Computed values

Formula & Case & Functional & Remark & Minimum Cl-Mo distance from the solute [Å] & Minimum Cl-N distance from the solute [Å] & QTAIM charge of the Cl solute [e] & Site volume of the Cl solute from Voronoi tessellation [Å³] \\
\hline
Cl segregant at the coincidence interface between Mo(110) and β-Si$_{3}$N$_{4}$(0001) & most stable site, one solute atom per 1.05 nm², matched at 15:2 surface cells, rotated by 19.5°, Si3N4 strained by 3.6% and 1.5% & r2SCAN meta-GGA & an idealized interface, with no sites tried inside the Si3N4 & 2.44 & 3.02 & -0.68 & 17.9 \\